Calculated properties

According to PET-OMat-S (machine-learned potential), a substitutional Cs impurity at the Ba site in tetragonal BaCuZnAs2 (space group I-4m2) (1 in every 5 substituted) has a substitution energy E_sub of 1.88 eV.
At the PET-OMAD-S (machine-learned potential) level, a substitutional Ge impurity at the Si site in monoclinic Ag2ZnSiO4 (space group Pc) (1 in every 4 substituted) shows a substitution energy E_sub of 3.35 eV.
According to PET-MAD-S 1.6+D3(BJ) (machine-learned potential), a substitutional Mo impurity at the Nb site (site 2 of 4) in monoclinic ordered Ta0.25Nb0.75Sb (space group Cm) (1 in every 12 substituted) has a substitution energy E_sub of 1.02 eV.
According to PBE, a substitutional Pb impurity at the Li site (next to 2 Br and 4 Cl) in tetragonal ordered LiCl0.5Br0.5 (space group P4/mmm) (1 in every 16 substituted) has a substitution energy E_sub of 3.70 eV.
According to PBEsol, Pb substituting for Ga in Y2GaAlN4 (space group P2/m) (1 in 4) (remark: doubtful) has a substitution energy E_sub of 3.37 eV.
At the SevenNet-0+D3(BJ) (machine-learned potential) level, Zr substituting for Sc in YScTa2O8 (space group P2) (1 in 4) shows a substitution energy E_sub of 0.70 eV.
According to MACE-MPA-0 (machine-learned potential), a substitutional Bi impurity at the Cd site (next to 1 S and 3 Se) in rhombohedral ordered CdS0.5Se0.5 (space group R3m) (-3% biaxial strain in the (0001) plane (cubic {111}), 1 in 14 substituted) has a substitution energy E_sub of 1.35 eV.
According to r2SCAN, Al substituting for Si (next to 2 Si, 3 Ti and 4 Zr) in ZrTiSi2 (space group Pmn21) (1 in 16) has a substitution energy E_sub of 0.80 eV.